{"compound": "InGaZnO4 (amorphous, bare surface)", "system": "surface In atom (bonded to 4 O, and to Cl of the adsorbate; 1.1 Å below the adsorbate-free surface's top heavy atom) beside intact adsorbed ZnCl2, coverage 0.86 per nm²", "method": "r2SCAN ΔSCF on r2SCAN+rVV10 geometries", "remark": "its lab check passed, but had no case like this; one small patch, and a learned potential made the glass", "In 3d5/2 relative binding energy (substrate line set to zero) [eV]": 0.15, "initial-state contribution to the In 3d5/2 core-level shift relative to the substrate peak [eV]": 0.05, "In 3d5/2 final-state shift vs. the substrate line [eV]": 0.10}